Calculated properties

At the transition-state theory on rev-vdW-DF2//r2SCAN+rVV10 level, the reaction C5H15N2OSi* + H* → C5H16N2OSi at a full inhibitor layer of tris(dimethylamino)(methyl)silane (bound by SiMe(NMe2)3 + H* → SiC5H15N2* + C2H7N; 1.8 per nm²) on amorphous Al2O3 with 7.2 OH per nm² (1.11 nm² cell) (remark: r2SCAN+rVV10 missed its lab check on layers' densities and losses; one patch of a glass that a learned potential made; the slab has a lower form) shows an Arrhenius activation energy for the forward reaction (250 °C) of 0.58 eV, a 250 °C rate constant in the forward direction, as log10(k/s⁻¹) of 8.4, a log10 of the reverse rate constant in s⁻¹ at 250 °C of 12.6, an Arrhenius-form activation energy for release of the gaseous product from the surface at 250 °C of 0.99 eV and a common logarithm of k_des in s⁻¹ for the volatile product at 250 °C of 9.3.

According to transition-state theory on rev-vdW-DF2//r2SCAN+rVV10, the reaction C6H13* → C6H12 + H* at a full inhibitor layer of hexanethiol (bound by HexSH → C6H13* + S* + ½ H2; 2.6 per nm²) on clean (110) surface of molybdenum (1.54 nm² cell) (remark: r2SCAN+rVV10 missed its lab check on layers' densities and losses) has an Arrhenius activation energy for the forward reaction (250 °C) of 0.19 eV, a 250 °C rate constant in the forward direction, as log10(k/s⁻¹) of 11.6, a log10 of the reverse rate constant in s⁻¹ at 250 °C of 10.8, an Arrhenius-form activation energy for release of the gaseous product from the surface at 250 °C of 1.14 eV and a common logarithm of k_des in s⁻¹ for the volatile product at 250 °C of 7.8.

At the transition-state theory on optB88-vdW//r2SCAN+rVV10 level, the reaction C2H2N3* + H* → triazole at a full inhibitor layer of 1,2,4-triazole (bound by triazole + OH* → C2H2N3* + H2O; 4.2 per nm²) on amorphous HfO₂ surface with an OH density of 6.7 nm⁻² (1.19 nm² cell) (remark: r2SCAN+rVV10 missed its lab check on layers' densities and losses; one patch of a glass that a learned potential made; other bonds change too) shows an Arrhenius activation energy for the forward reaction (250 °C) of 0.99 eV, a 250 °C rate constant in the forward direction, as log10(k/s⁻¹) of 4.2, a log10 of the reverse rate constant in s⁻¹ at 250 °C of 4.8, an Arrhenius-form activation energy for release of the gaseous product from the surface at 250 °C of 1.50 eV and a common logarithm of k_des in s⁻¹ for the volatile product at 250 °C of 2.8.